Computed values

DFT-r2SCAN gives a nearest-neighbor Sn_{Hf}–V_{O} pair in monoclinic hafnium oxide (charge state 0, at the O site coordinated by 3 Hf at 2.04–2.14 Å) (remark: such values missed their lab check, which had only other elements; the frozen core may make Hf's shifts 10 to 20% too large) an initial-state Hf 4f core-level shift ΔE_B with respect to the perfect crystal for the atom at 2.6 Å from the defect centre of 0.00 eV, an initial-state Hf 4f core-level shift ΔE_B with respect to the perfect crystal for the atom at 2.9 Å from the defect centre of 0.36 eV, an initial-state Hf 4f core-level shift ΔE_B with respect to the perfect crystal for the atom at 3.8 Å from the defect centre of -0.12 eV, an initial-state Hf 4f core-level shift ΔE_B with respect to the perfect crystal for the atom at 4.0 Å from the defect centre of -0.22 eV and an initial-state Hf 4f core-level shift ΔE_B with respect to the perfect crystal for the atom at 4.3 Å from the defect centre of -0.21 eV.
DFT-r2SCAN predicts that a vacancy of O next to a vacancy of O in HfZrO4 (space group Pc) (polar orthorhombic phase, Hf and Zr in alternate (001) planes, charge -2, on the O site with 2 Hf at 2.04 to 2.13 Å and 1 Zr at 2.17 Å and the O site with 2 Hf at 2.13 to 2.25 Å and 2 Zr at 2.13 to 2.26 Å) (remark: such values missed their lab check, which had only other elements; the frozen core may make Hf's shifts 10 to 20% too large) has an initial-state Hf 4f core-level shift ΔE_B with respect to the perfect crystal for the atom at 1.6 Å from the defect centre of -0.65 eV, an initial-state Hf 4f core-level shift ΔE_B with respect to the perfect crystal for the atom at 2.9 Å from the defect centre of -0.51 eV and an initial-state Hf 4f core-level shift ΔE_B with respect to the perfect crystal for the atom at 3.2 Å from the defect centre of -0.65 eV.